Simulation summary

| Compound | Symmetry | System | Theory | Remark | Result |
|---|---|---|---|---|---|
| Ba4HfZrTi2O12 | No. 139 | ε_biax = +1% in the (001) plane, all other strains zero | PBEsol | - | energy relative to the unstrained structure 3.171 meV/atom; average in-plane normal stress (+ tensile, − compressive) 3.982 GPa |
| HfZr2N3 | No. 10 | - | PBE | - | minimum first-shell distance around N 2.254 Å; longest N bond length in the first coordination shell 2.327 Å |
| BiSbS3 | - | freestanding sheet | PBEsol | doubtful | ionization potential (IP) 6.1 eV |
| Y2Ge2O5 | P-3m1 | - | PBE | - | calculated energy gap 0.6 eV |